Computed values

Q: What does PBEsol ΔSCF on r2SCAN+rVV10 geometries give for a Si atom (in SiH3; bonded to 3 H, and to Si of the surface; one of 2 alike) of reacted Si2H6 (split into 2 × SiH3 (on Si)) on bare Si(100), with buckled dimers (p(2×2)) (coverage 0.85 per nm²) (remark: its lab check passed, but had no case like this; other products may be lower)?
A: The core-level Si 2p3/2 binding energy (from the vacuum level of the adsorbate-free surface, calibrated to one measured line) is 104.91 eV and the core-level Si 2p3/2 binding-energy shift (relative to the substrate's own line) is 0.57 eV.